Calculated properties

1. CuIn4AlSe8 (copper indium aluminum selenide) (P-42m, No. 111), substitutional antimony impurity at the selenium site (Sb_Se) (next to 1 Cu and 2 In), 1-in-16 replacement: HSE06 (remark: doubtful) total magnetization of the cell 0.000 μB, maximum spin magnetic moment on a single atom 0.000 μB
2. LaIrSiP (P4/nmm, No. 129), neutral silicon-on-iridium antisite defect (Si_Ir), 32 atoms per supercell: rSCAN near-Fermi-level density of states (DOS, window half-width ≈ 0.4 eV) 0.327 states/eV per atom
3. Zr4CuAs (zirconium copper arsenide) (P4/mcc, No. 124), (101) slab, 6.2 Å slab: r²SCAN near-Fermi-level density of states (DOS, window half-width ≈ 0.2 eV) 1.149 states/eV per atom
4. MgPd2Cu intermetallic (Fm-3m, No. 225), (110) slab, 8.6 Å slab: r2SCAN+SOC near-Fermi-level density of states (DOS, window half-width ≈ 0.2 eV) 0.238 states/eV per atom
5. Y2GeSb (Cmcm, No. 63), (001) slab, 6.1 Å slab: r²SCAN E_vac − E_F 3.39 eV
6. PdTe5 (palladium telluride) (P2/m, No. 10), (100) slab, 10.2 Å slab: HSE06 near-Fermi-level density of states (DOS, window half-width ≈ 0.2 eV) 0.479 states/eV per atom
7. Cs2Te3 (cesium telluride) (Immm, No. 71), substitutional antimony impurity at the tellurium site (Sb_Te) (4-fold site), 1-in-21 replacement: PBEsol substitution energy 0.50 eV
8. In2Ga2S3Te3, two-dimensional (2D) nanosheet: r²SCAN cell length a 3.941 angstrom, unit-cell edge length b 6.663 angstrom, thickness between the outermost atoms 8.011 angstrom
9. ScTi2N2 (Immm), (010) surface, 6.2 Å film: HSE06 E_vac − E_F 3.00 eV
10. Ti3MoIr intermetallic (Cmcm, No. 63), (001) slab, 4.4 Å slab: r²SCAN near-Fermi-level density of states (DOS, window half-width ≈ 0.2 eV) 0.829 states/eV per atom
11. Au5Ag6Ga intermetallic (C2/m, No. 12), neutral gold vacancy (V_Au) (next to 6 Ag and 6 Au), supercell size: 36 atoms, reference: pure elements: SOGGA (remark: doubtful: it includes the strain energy of another functional's geometry) ΔE_f 1.28 eV
12. Co3Ni2 intermetallic (R-3m, No. 166): PBEsol+DMFT largest paramagnetic-state d-shell local moment at long times 0.758 μB, maximum short-time (τ = 0) d-shell moment 1.616 μB, effective mass enhancement 2.106